Computed values

With ωB97X-D3(BJ), we obtain for gaseous TaCl3Br2⁻ (doublet, anion of: dibromotrichlorotantalum) a lowest Hirshfeld atomic spin density among the Cl atoms of 0.01, a most positive spin population of an individual chlorine atom from Hirshfeld analysis of 0.07 and a Hirshfeld spin population ρ_spin of each Br of 0.06.
With ωB97X-D3(BJ), we obtain for gaseous MoF4Cl2⁺ (doublet, cation of: dichlorotetrafluoromolybdenum) a lowest Hirshfeld atomic spin density among the Cl atoms of 0.00 and a most positive spin population of an individual chlorine atom from Hirshfeld analysis of 0.98.
Calculations on gaseous POCl3⁺ (doublet, cation of: phosphoryl chloride) with ωB97X-D3(BJ) yield a lowest Hirshfeld atomic spin density among the Cl atoms of 0.01 and a most positive spin population of an individual chlorine atom from Hirshfeld analysis of 0.12.
With ωB97X-D3(BJ), we obtain for gaseous SiFCl3⁻ (doublet, anion of: trichlorofluorosilane) a lowest Hirshfeld atomic spin density among the Cl atoms of 0.06 and a most positive spin population of an individual chlorine atom from Hirshfeld analysis of 0.19.
Calculations on gaseous Zr(GeH3)Cl3⁻ (doublet, anion of: trichloro(germyl)zirconium) with ωB97X-D3(BJ) yield a lowest Hirshfeld atomic spin density among the Cl atoms of 0.03 and a most positive spin population of an individual chlorine atom from Hirshfeld analysis of 0.05.
With ωB97X-D3(BJ), we obtain for gaseous ScHCl2⁺ (doublet, rearranged, cation of: dichlorohydridoscandium) a lowest Hirshfeld atomic spin density among the Cl atoms of 0.00 and a most positive spin population of an individual chlorine atom from Hirshfeld analysis of 0.01.
Calculations on gaseous TaEtCl2⁻ (doublet, anion of: dichloro(ethyl)tantalum) with ωB97X-D3(BJ) (remark: a ground state's spin is unsure) yield a lowest Hirshfeld atomic spin density among the Cl atoms of 0.01 and a most positive spin population of an individual chlorine atom from Hirshfeld analysis of 0.04.
Calculations on gaseous TaMeCl2⁻ (doublet, anion of: dichloro(methyl)tantalum) with ωB97X-D3(BJ) (remark: a ground state's spin is unsure) yield a lowest Hirshfeld atomic spin density among the Cl atoms of 0.01 and a most positive spin population of an individual chlorine atom from Hirshfeld analysis of 0.05.